First-principles data

At the r2SCAN+DMFT at 600 K with a fixed double counting level, MnFe4CoRh2 [P4mm] (double counting: fixed, kelvin: 600) shows a share of the density of states projected onto magnetic ions at the poorer gap edge in dynamical mean-field theory (0 if there is no gap or a wide band sets it) of 0.00 %.